{"formula": "SiO₂", "sg": "Im3̄m", "xc": "r2SCAN", "D_calc [g/cm^3]": 1.65, "ΔE vs. competing phases [meV/atom]": 26, "cohesive energy [eV per atom]": 6.44, "measured": "SiO2 (phase not stated): density 2.65 g/cm³ (crystalline); SiO2 (quartz, P3121): cohesive energy 1851 kJ/mol (0 K)"}
{"formula": "TiV₂O₇", "sg": "C2/m", "xc": "r2SCAN", "D_calc [g/cm^3]": 3.65, "ΔE vs. competing phases [meV/atom]": 59, "cohesive energy [eV per atom]": 6.08}
{"formula": "Rb₆SbTe₅O₁₁F₇", "sg": "P1̄", "xc": "r2SCAN+rVV10", "D_calc [g/cm^3]": 4.54, "ΔE vs. competing phases [meV/atom]": 13, "cohesive energy [eV per atom]": 3.85}
{"formula": "Lu₂Nb₃N", "sg": "P4/nmm", "xc": "r2SCAN", "D_calc [g/cm^3]": 9.85, "ΔE vs. competing phases [meV/atom]": 59, "cohesive energy [eV per atom]": 6.09, "total density of states (TDOS) at E_F [per eV per atom]": 0.94}
{"formula": "Ni₇PdSi₈", "sg": "P1̄", "xc": "r2SCAN", "D_calc [g/cm^3]": 6.27, "ΔE vs. competing phases [meV/atom]": 21, "cohesive energy [eV per atom]": 5.09, "total density of states (TDOS) at E_F [per eV per atom]": 0.27}
{"formula": "LiMgNiZn₃", "sg": "P6₃mc", "xc": "HSE06", "D_calc [g/cm^3]": 5.23, "ΔE vs. competing phases [meV/atom]": 39}
{"formula": "KGdOF₂", "sg": "Pnma", "xc": "r2SCAN", "D_calc [g/cm^3]": 4.84, "ΔE vs. competing phases [meV/atom]": 169, "cohesive energy [eV per atom]": 5.36}
{"formula": "Ta4Si3N8", "sg": "P63/mmc", "xc": "r2SCAN", "D_calc [g/cm^3]": 10.70, "ΔE vs. competing phases [meV/atom]": 455, "cohesive energy [eV per atom]": 6.48}
{"formula": "Cd₄ZnBe₃S₈", "sg": "P4̄", "xc": "r2SCAN+rVV10", "D_calc [g/cm^3]": 4.23, "ΔE vs. competing phases [meV/atom]": 28, "cohesive energy [eV per atom]": 3.66}
{"formula": "ThC₂", "sg": "I4/mmm", "case": "nonmagnetic calculation", "xc": "r2SCAN", "D_calc [g/cm^3]": 9.19, "cohesive energy [eV per atom]": 7.41, "total density of states (TDOS) at E_F [per eV per atom]": 0.433, "measured": "ThC2 (monoclinic, C2/c): density 8.96 g/cm³, cohesive energy 7.35 eV per atom (atomization energy from thermochemical data at 298 K)"}
{"formula": "Ag3Si3AsH3I3", "sg": "P-1", "xc": "r2SCAN", "D_calc [g/cm^3]": 4.28, "cohesive energy [eV per atom]": 2.91}
{"formula": "K₇LaIrTa₇O₂₄", "sg": "F222", "xc": "r2SCAN", "D_calc [g/cm^3]": 7.36, "ΔE vs. competing phases [meV/atom]": 3, "cohesive energy [eV per atom]": 6.37}